Simulation summary

When GeHf5N8 [I-4] (+1% biaxial strain in the (001) plane) is calculated with DFT-PBE, the cell volume per atom is 13.5 Å³/atom.